| formula | method | valence band lineup (NiBr2 measured from Si) [eV] | conduction band lineup (NiBr2 measured from Si) [eV] |
|---|---|---|---|
| NiBr2 (0001)/Si (110) stack | r²SCAN+rVV10 with HSE06 band edges | -1.66 | 0.510 |